Calculated properties

| Compound | Case | Functional | Remark | Magnitude of the in-plane relative cation–anion displacement in the middle of the slab [Å] | Size of the out-of-plane polar shift between the cation and anion sublattices in the middle of the film [Å] |
|---|---|---|---|---|---|
| a free-standing (001) film of 5 cation layers cut from non-polar orthorhombic (Pbcn) HfO2 | indexed on a 4.9 × 5.7 × 5.2 Å cell, bare | r2SCAN+rVV10 | not checked against measurements | 0.029 | 0.000 |
| a free-standing (100) film of 4 cation layers cut from rutile (P42/mnm) GeO2 | bare | r2SCAN+rVV10 | not checked against measurements | 0.098 | 0.000 |
| t-ZrO₂ (112) slab in vacuum (P42/nmc, 8 cation layers) | orientation given for a 3.6 × 3.6 × 5.2 Å bulk cell, each surface carrying 1 adsorbed H₂O per 37 Å² | r2SCAN+rVV10 | not checked against measurements; it may have no barrier to the lower form; only metastable | 0.031 | 0.001 |
| (001)-oriented freestanding β-Ga₂O₃ (C2/m) film 5 cation layers thick | Miller indices referred to a 12.2 × 3.0 × 5.8 Å cell, clean surface | r2SCAN+rVV10 | not checked against measurements | 0.021 | 0.010 |
| t-Hf₀.₅Zr₀.₅O₂ (112) slab in vacuum (P42/nmc, 8 cation layers) | Miller indices referred to a 3.6 × 3.6 × 5.2 Å cell, alternating Hf and Zr planes, 3 HF adsorbed per 37 Å² cell on each surface | r2SCAN+rVV10 | not checked against measurements; it may have no barrier to the lower form; only metastable | 0.024 | 0.000 |
| free-standing (110) film of 8 cation layers cut from zinc blende (F-43m) GaN | Miller indices referred to a 4.5 × 4.5 × 4.5 Å cell, clean surface | r2SCAN+rVV10 | not checked against measurements | 0.024 | 0.000 |
| substrate-free film of 7 cation layers cut parallel to (001) from crystalline TiO₂ of the α-PbO₂ structure type (Pbcn) | Miller indices referred to a 4.5 × 5.5 × 4.9 Å cell, clean surface | r2SCAN+rVV10 | not checked against measurements | 0.030 | 0.000 |
| free-standing (110) film of 7 cation layers cut from zinc blende (F-43m) ZnO | Miller indices referred to a 4.5 × 4.5 × 4.5 Å cell, clean surface | r2SCAN+rVV10 | not checked against measurements | 0.027 | 0.000 |